Calculated properties

With r2SCAN, we obtain for CuNiRhS4 (space group Imma) a reflectance at 450 nm of 48 %, a reflectance at 550 nm of 41 %, a reflectance at 633 nm of 39 % and a reflectance at 650 nm of 39 %.
With r2SCAN, we obtain for Ti<sub>3</sub>NbC<sub>2</sub> (space group R-3m) a reflectance at 450 nm of 44 %, a reflectance at 550 nm of 49 %, a reflectance at 633 nm of 52 % and a reflectance at 650 nm of 53 %.
With r2SCAN, we obtain for La<sub>2</sub>NiSn<sub>2</sub> (space group C2/m) a reflectance at 450 nm of 44 %, a reflectance at 550 nm of 42 %, a reflectance at 633 nm of 45 % and a reflectance at 650 nm of 45 %.
With r2SCAN, we obtain for Sc<sub>2</sub>Pt<sub>4</sub>GaAl (space group P4/mmm) a reflectance at 450 nm of 30 %, a reflectance at 550 nm of 47 %, a reflectance at 633 nm of 74 % and a reflectance at 650 nm of 76 %.